First-principles data

Calculations on AgSe3I [Pmna] with HSE06 hybrid DFT yield a computed band gap of 2.2 eV.
Calculations on Cs2ThI3Cl3 [P3m1] with r2SCAN meta-GGA yield a formation energy of -2.1 eV atom⁻¹.
Calculations on Li8SnSi [P4/m] with r2SCAN meta-GGA yield a net spin moment of 0.0 Bohr magnetons per atom.
Calculations on KRh2S2 [I4/mmm] with r2SCAN meta-GGA yield a volumetric mass density of 5.15 g/cc, an energy relative to competing phases of 151 meV atom⁻¹, a cohesive energy Ec of 4.12 eV atom⁻¹ and a Fermi-level density of states of 0.74 per eV per atom.
With HSE06 hybrid DFT, we obtain for Li11Bi2I5 [R3m] a computed band gap of 1.5 eV.
Calculations on RhCuGe [Pnma] with r2SCAN meta-GGA yield a net spin moment of 0.0 Bohr magnetons per atom.
With HSE06 hybrid DFT, we obtain for La2HgF8 [Immm] a computed band gap of 5.6 eV.
Calculations on Li2TeO4 [Cmmm] with r2SCAN+rVV10 yield a net spin moment of 0.0 Bohr magnetons per atom.
With RPBE against the same mixture, we obtain for Cs2PdBr3Cl [Amm2] (compare: mixture) an E_RPBE(compound) − E_RPBE(competing-phase mixture) of -125 meV atom⁻¹.
Calculations on BaSrCo2O4 [I-4] with r2SCAN+U yield a maximum local magnetic moment of 2.47 μB, a magnetization of 0.00 T and a ferromagnetic stabilization energy relative to the lowest competing magnetic order of -17.5 meV per magnetic atom.
Calculations on BaPtH6 [R-3m] with r2SCAN meta-GGA yield a formation energy of -0.5 eV atom⁻¹.
Calculations on Ti5SnS4 [P-6m2] with DFT (PBE) yield a formation energy of -1.2 eV atom⁻¹.
Calculations on NbMnP [Pnma] (spin-paired calculation) with DFT (PBE) yield an incompressibility of 245 GPa.
With DFT (PBE), we obtain for CrFe [P4/mmm] a volumetric mass density of 8.06 g/cc, an energy relative to competing phases of 124 meV atom⁻¹, a cohesive energy Ec of 4.39 eV atom⁻¹ and a Fermi-level density of states of 1.03 per eV per atom.
Calculations on Cs2TlBiF6 [Fm-3m] with an optimally tuned hybrid (PBE-based) yield a tuned SR EXX fraction of 38.5 % and a second central moment of the Wannier function used in the tuning procedure of 0.64 Å².
Calculations on Cs2Ni2O3 [I4/mmm] with r2SCAN meta-GGA yield a formation energy of -1.0 eV atom⁻¹.